First-principles data

Compound & Symmetry & Case & Theory & Remark & Result & experiment \\
\hline
baddeleyite titanium dioxide & - & under biaxial strain of -1% in the (010) plane & PBEsol & doubtful & m$_{h}$* (harmonic average over directions) 1.291 mₑ & unstrained TiO2 (anatase, I41/amd): hole mass 0.8 m_e \\
RuCoNiSi6 & P3m1 & - & PBEsol & - & E$_{form}$ -0.5 eV per atom & - \\
SnTi5N8 & R-3m & - & LDA & doubtful: it includes the strain energy of another functional's geometry & E$_{form}$ -1.3 eV per atom & - \\
lead fluoride & Fm$\bar{3}$m & - & rSCAN & - & computed energy band gap 4.8 eV & band gap 5.0 eV (CaF2 type, approximate) \\